Simulation summary

With r2SCAN, we obtain for lithium strontium hexafluoroaluminate (P6$_{3}$22) a formation enthalpy of -3.87 eV atom⁻¹.

With r²SCAN+rVV10, we obtain for Cs2NiO3 (Cmcm) a formation enthalpy of -1.26 eV atom⁻¹.

With r2SCAN, we obtain for nickel diphosphide (P2$_{1}$/c) a formation enthalpy of -0.32 eV atom⁻¹. In experiments on NiP2 (C2/c), the formation enthalpy is -30.9 kcal/mol (298 K).

Calculations on Sr2NiIrO6 (C2/m) with r²SCAN+U yield a formation enthalpy of -2.01 eV atom⁻¹.